Simulation summary

Calculations on a neutral Ca vacancy in Ca4RhPd3 (P4/mmm) (32-atom cell, from the pure elements) with PBEsol (remark: doubtful) yield a formation energy of 3.15 eV.